DFT results

Formula & Space group & Method & Remark & net spin moment [Bohr magnetons per atom] \\
\hline
tetragonal Cs2MgCl4 & I4/mmm & r²SCAN & - & 0.00 \\
LiPd6Pt & Fm-3m & r²SCAN & the magnetic order is undecided & 0.16 \\
tetragonal NaCuAu & P4/nmm & r2SCAN+rVV10 & - & 0.00 \\
hexagonal Nb2Mn3Co & P6_3/mmc & r²SCAN & - & 0.00 \\
orthorhombic IrCu3 & Pnma & r²SCAN & - & 0.00 \\
monoclinic CaSnCl4 & C2/m & HSE06+D3 & - & 0.00 \\
tetragonal Mn4Co11Ge5 & I4/m & r²SCAN & - & 1.35 \\
CdAl4As4Se & R3m & HSE & - & 0.00 \\
ScZr16Si7 & I422 & r²SCAN & - & 0.00 \\
Lu2PdO4 & Cmce & r²SCAN & - & 0.00 \\
hexagonal GdMgIn & P-62m & r2SCAN+rVV10 & the magnetic order is undecided & 0.00 \\
tetragonal AgZn2InTe4 & I-42m & r²SCAN & - & 0.00 \\
Hf7TiO16 & P2 & r²SCAN & - & 0.00 \\
triclinic Ag8Hg16In7NbSe32 & P1 & r2SCAN+rVV10 & the magnetic order is undecided & 0.03 \\
tetragonal Na14AuCd & P4/mmm & r2SCAN+rVV10 & - & 0.00 \\
orthorhombic Sr4AlTaO8 & Cmmm & r²SCAN & - & 0.00 \\
orthorhombic PtSnS & Pca2_1 & r²SCAN & - & 0.00 \\
triclinic HfZr8Nb7C16 & P-1 & r²SCAN & - & 0.00 \\
Mn16GeSi15O48 & P1 & r2SCAN+U & - & 0.00 \\
monoclinic Nd2W3O12 & C2/c & r²SCAN & 4f moments left out & 0.00 \\
tetragonal Y2NiAl4Si2 & I4/mmm & r²SCAN & - & 0.00 \\
tetragonal Fe5Pt4 & I4/mmm & r²SCAN & - & 1.91 \\
orthorhombic TaSb3O7 & C222_1 & HSE & - & 0.00 \\
Hf5NbN6 & C2/m & r²SCAN & - & 0.00 \\